Calculated properties

When C4OsSc3 [#12] is calculated with HSE06 with spin–orbit coupling, the thermoelectric power of the undoped crystal along its lowest-resistivity direction at 300 K is 14 μV/K, the thermoelectric power of the undoped crystal along its lowest-resistivity direction at 600 K is 28 μV/K, the thermoelectric power of the undoped crystal along its lowest-resistivity direction at 900 K is 36 μV/K, the zero-doping Seebeck coefficient at 300 K in the second most conductive principal direction is 5 μV/K, the zero-doping Seebeck coefficient at 600 K in the second most conductive principal direction is 10 μV/K and the zero-doping Seebeck coefficient at 900 K in the second most conductive principal direction is 11 μV/K.